DFT results

| formula | space group | case | theory | remark | energy of formation [eV] |
|---|---|---|---|---|---|
| ZrNbCGe | P-3m1, #164 | neutral Nb_Ge defect, 32-atom cell, chemical potentials of the pure elements | DFT-PBEsol | - | 2.76 |
| Pt9NiSi5 | I-4m2, #119 | neutral V_Pt defect (site 1 of 5), 30-atom cell, chemical potentials of the pure elements | PET-OMat-S (machine-learned potential) | - | 1.33 |
| magnesium scandium selenide spinel | - | neutral Se_i defect, 28-atom cell, chemical potentials of the pure elements | DFT-r2SCAN | - | 1.39 |
| SnGe7 | Imm2 | neutral Ge-on-Sn antisite, 32-atom cell, Ge-rich | DFT-HSE06 | doubtful: it includes the strain energy of another functional's geometry | 0.14 |
| Ta2W4Mo | Cm, #8 | neutral V_W defect (site 1 of 4), 28-atom cell, chemical potentials of the pure elements | DFT-PBEsol | - | 4.30 |
| CdHg2Zn3Se6 | Pmm2, #25 | neutral V_Hg defect (site 2 of 2), 24-atom cell, chemical potentials of the pure elements | DFT-r2SCAN | - | 2.56 |
| HfFeCo4 | F-43m, #216 | neutral Co_Hf defect, 24-atom cell, chemical potentials of the pure elements | DFT-PBEsol | - | 2.42 |
| AcHgO6I | P312, #149 | neutral Hg_i defect, 27-atom cell, chemical potentials of the pure elements | DFT-PBEsol | - | 2.09 |
| La3MnGaS7 | P63 | neutral La vacancy, 24-atom cell, from the pure elements | DFT-PBEsol | not the ground state; doubtful | 6.39 |
| RaThN2 | P6_3/mmc, #194 | neutral Th_Ra defect, 32-atom cell, chemical potentials of the pure elements | mBEEF | doubtful: it includes the strain energy of another functional's geometry | -0.92 |
| TeP2O6F2 | P-3 | neutral O interstitial, 33-atom cell, from the pure elements | r2SCAN+D3(BJ) | - | 1.23 |
| Hf3Ti2Se9Te | P3m1 | neutral Ti vacancy (next to 6 Se), 45-atom cell, from the pure elements | rVV10 | - | 4.44 |
| SnHf2MoS8 | C2/m | neutral S vacancy (next to 2 Hf and 1 Sn), 24-atom cell, from the pure elements | PET-OMat-S (machine-learned potential) | - | 1.54 |
| SrY3In4 | P4/mmm, #123 | neutral V_In defect, 32-atom cell, chemical potentials of the pure elements | DFT-r2SCAN | doubtful | 1.40 |
| Ir7Zn | Fm-3m, #225 | neutral V_Ir defect (next to 10 Ir and 2 Zn), supercell size: 32 atoms, chemical potential limit: Zn-rich | DFT-HSE06 | doubtful: it includes the strain energy of another functional's geometry | 2.22 |
| SrMg2PtGe | I4mm, #107 | neutral Pt_i defect, 25-atom cell, chemical potentials of the pure elements | DFT-PBEsol | - | 0.07 |
| Nb3Zn | Pm-3n, #223 | neutral C_i defect, supercell size: 32 atoms, chemical potential limit: Zn-rich | DFT-HSE06 | doubtful: it includes the strain energy of another functional's geometry | 0.42 |
| ordered Hf0.5Ti0.5Si2 | Pmma, #51 | neutral Si_Ti defect, 48-atom cell, chemical potentials of the pure elements | DFT-PBEsol | - | 4.30 |
| ordered Mg0.5Zn0.5Pd | I4/mmm, #139 | neutral V_Mg defect, 32-atom cell, chemical potentials of the pure elements | r2SCAN+SOC | doubtful: it includes the strain energy of another functional's geometry | 2.09 |
| MgPt2Al | P4/mmm, #123 | neutral Pt_Al defect, 32-atom cell, chemical potentials of the pure elements | DFT-PBEsol | - | 1.92 |
| Ca3Pd7Ag2 | C2/m, #12 | neutral Pd_Ca defect (16-fold site), 36-atom cell, chemical potentials of the pure elements | rev-vdW-DF2 | doubtful: it includes the strain energy of another functional's geometry | 2.35 |
| ordered TiSi0.5Ge1.5 | C222, #21 | neutral V_Si defect, 36-atom cell, chemical potentials of the pure elements | DFT-HSE06 | doubtful: it includes the strain energy of another functional's geometry | 2.12 |
| ordered Sn0.0625Ge0.6875Si0.25 | P1, #1 | neutral V_Ge defect (site 7 of 11), 32-atom cell, chemical potentials of the pure elements | DFT-r2SCAN | - | 2.82 |
| PdZn5 | P-62m, #189 | neutral V_Zn defect (next to 2 Pd and 10 Zn), supercell size: 36 atoms, chemical potential limit: Pd-rich | DFT-r2SCAN | - | 0.51 |